First-principles data

## NbSiC2 in P3m1, +2.4% uniaxial strain along [0001]
DFT (r2SCAN) results
volume: 12.4 Å3/atom

## Sr2ScNbO6 in Amm2, #38, +3% (010) biaxial strain
DFT-PBEsol results
longest O bond length in the first coordination shell: 2.211 Å
out-of-plane strain normal to (010): -1.809 %

## HfZr2SnSe8 in Cm, #8
rev-vdW-DF2 results
remark: doubtful: it includes the strain energy of another functional's geometry
formation energy: -1.08 eV per atom

## ZnPbSSe in R3m, #160
PET-OMAD-S (machine-learned potential) results
remark: without LO-TO splitting
highest-frequency Γ mode without LO–TO splitting: 214 1/cm

## HfZrO4 in P-4m2, -2% uniaxial strain along [001]
DFT-PBEsol results
lowest zone-center optical phonon frequency (negative if imaginary): 113.4 1/cm
mean electronic dielectric constant ε∞: 5.414

## CoPt2NiSi4 in Pm, #6
DFT (r2SCAN) results
formation energy: -0.60 eV per atom

## Cd6SeSTe4 in P3, +2.4% uniaxial strain along [1-100], other dimensions held
DFT (LDA) results
remark: doubtful: the gap is so narrow that the bands may be inverted
directionally averaged hole effective mass (harmonic mean): 0.120 m0

## Bi2S3, sheet, on the lattice of Bi2Se3
DFT-PBE results
ionisation energy: 6.55 eV

## WSTe in P-6m2, #187
r2SCAN+rVV10 results
volume: 21.5 Å3/atom

## Zn3S2Se in P3m1, #156, +1.2% (11-20) biaxial strain
DFT (LDA) results
directionally averaged hole effective mass (harmonic mean): 0.287 m0

## B20 MnSi in P2_13, #198
DFT-PBEsol results
near-Fermi-level density of states (DOS, window half-width ≈ 0.2 eV): 0.674 states/eV per atom
degree of spin polarisation around EF: -38.36 %
maximum local spin moment: 0.923 μB
experiment: ordered moment = 0.4 μB (cubic B20, for Mn, helimagnetic ordered state)

## SnSi3O8 in C2, #5
rigid-ion Morse (force field) results
incompressibility: 10 GPa

## Ge5SiN8 in I-4, #82
DFT-PBEsol results
formation energy: -0.31 eV per atom

## SiC in Amm2, #38, +1% (001) biaxial strain
PET-OMAD-S (machine-learned potential) results
E_strain: 2.356 meV/atom
mean in-plane normal stress in the tension-positive convention: 3.466 GPa

## HfNbCN in P4/mmm, #123
DFT (LDA) results
near-Fermi-level density of states (DOS, window half-width ≈ 0.2 eV): 0.349 states/eV per atom
average electron speed at the Fermi level: 8.008 10⁵ m/s

## Hg4GeS6 in Cc, #9, -1.5% (001) biaxial strain
HSE06@PBE results
computed Eg^dir: 1.130 eV

## Ge5Si7 in Cm, #8
MACE-MPA-0 (machine-learned potential) results
Hill shear modulus: 44.38 GPa
polycrystalline Young's modulus (Hill): 112.1 GPa
Poisson's ratio νH in the Hill approximation: 0.263
Vickers hardness (empirical model): 6.702 GPa
polycrystalline longitudinal sound velocity: 6.191 km/s
polycrystalline transverse sound velocity: 3.510 km/s

## In3GaAl2N6 in Cm, #8, +1.2% (001) biaxial strain
rev-vdW-DF2 results
directionally averaged hole effective mass (harmonic mean): 0.367 m0

## Ta3Nb3C2N4 in Cm, +1% biaxial strain in the (001) plane
PET-OMat-S (machine-learned potential) results
E_strain: 3.759 meV/atom
mean in-plane normal stress in the tension-positive convention: 5.399 GPa

## Y6TaNbO14 in C2/m, #12, (010) biaxial strain, ε∥ = +1.5%, ε⊥ = 0
DFT (r2SCAN) results
remark: doubtful
electron effective mass m*: 2.54 m0

## 2H-WSe2
DFT (LDA) results
computed band gap Eg: 0.83 eV
experiment: band gap = 1.2 eV (indirect)

## NaCl-type HoSb, lattice fixed to that of HoBi
DFT-PBE results
computed band gap Eg: 0.00 eV

## PbCdSe2 in R-3m, #166
PET-OMAD-S (machine-learned potential) results
lowest zone-center optical phonon frequency (negative if imaginary): 62.47 1/cm

## Cr4Bi2O9F2 in C2/m, #12
PBE+U results
maximum local spin moment: 2.750 μB